HISS run on Ta4CoAl3 (#8) finished: magnetic moment = 0.33 μB/atom